According to GFN1-xTB (tight binding), Ga6PAs4Sb in P3m1 has a V/N of 25 A^3/atom.
At the HSE06 level, Cu2HgSSeSiTe2 in Cm, No. 8 shows an E_f of -0.3 eV atom⁻¹.
According to r²SCAN+SOC, AgCa3Sn2 in P4/mmm, No. 123 has an E_f of -0.6 eV atom⁻¹.
At the PET-MAD-S 1.6 (machine-learned potential) level, NbTiZn2 in P4/mmm, No. 123 shows an elastic stiffness coefficient c44 of 110.2 GPa, a VRH Poisson's ratio of 0.302, a polycrystalline P-wave velocity of 5.248 km s⁻¹, a polycrystalline transverse sound velocity of 2.796 km s⁻¹ and an elastic-constant Debye temperature TD of 373.8 K.
According to r²SCAN, Al2CoNi in P4/mmm, No. 123 (cell parameters taken from CoNiZn2) has a theoretical energy gap of 0.0 eV.
According to LDA, C2GeSi5 in P3m1, No. 156 has a V/N of 15 A^3/atom.
At the GGA-PBEsol level, CuW4 in I4/m, No. 87 shows an intrinsic resistivity at 300 K of 33 μΩ·cm.
At the GGA-PBEsol level, BaLaI5 in C2/c shows an average ε∞ of 5.483 and a long-wavelength index of refraction (isotropic average) of 2.341.
According to r²SCAN+SOC, KInSTe in Cc has a hole eff. mass (directional harmonic avg.) of 0.735 m_e.
At the GGA-PBEsol level, Cu5Ti in F-43m, No. 216 shows an E_f of 0.0 eV atom⁻¹.
According to GGA-PBEsol, NaCu2PSe4 in I-42m (remark: without LO-TO splitting) has a maximum zone-center phonon frequency (no LO-TO splitting) of 377 cm-1.
According to r²SCAN, NaBiHf2O6 in Imm2 (+1% uniaxial strain along [001]) (remark: without LO-TO splitting) has a maximum zone-center phonon frequency (no LO-TO splitting) of 796 cm-1.